r2SCAN gives Sc4Bi3Se (Cmmm) a total magnetic moment per atom of 0.00 μ_B/atom.
r²SCAN+rVV10 gives the (211) facet of Mo3Zn2N (#213) a γ_surf of 2.61 J/m².
derived from r²SCAN, and from the RPA on the lowest face (on RPBE's orbitals, with r²SCAN's relaxation) predicts that HfZn2Al (P4/mmm) has a shear modulus × atomic spacing / surface energy (RPA) of 10.7.
r2SCAN predicts that Co3Pt4 (#139) has a formation energy E_f of the most favorable swap defect between two different elements of -0.03 eV.
HSE06 gives PtAl15W8O48 (C2) (remark: the magnetic order is undecided) a total magnetic moment per atom of 0.01 μ_B/atom.
r²SCAN+rVV10 predicts that the (310) facet of A15 Nb3Te has a WF of 3.93 eV.
r2SCAN gives the (201) surface of Nb2Al (P42/mnm) a WF of 3.85 eV.
r2SCAN gives the (101) surface of PaZrCo (Fddd) (no spin) a WF of 3.69 eV.